w-Al₀.₇₅Sc₀.₂₅N:Ga with Ga at 16.7% of cation sites, (0001) film, biaxial strain ε = -1%, one Al₂₈Sc₁₂Ga₈N₄₈ quasirandom cell, no domain walls
functional: r²SCAN+rVV10
clamped-ion piezoelectric stress constant e33: -0.66 C m⁻²
relaxed-ion minus clamped-ion piezoelectric constant e33: 2.39 C m⁻²
clamped-ion C33: 406 GPa

w-ZnO:Be with Be at 50% of cation sites, fully relaxed, single Zn₂₄Be₂₄O₄₈ SQS, single domain
functional: r²SCAN+rVV10
remark: functionals disagree widely
clamped-ion piezoelectric stress constant e33: -0.62 C m⁻²
relaxed-ion minus clamped-ion piezoelectric constant e33: 1.32 C m⁻²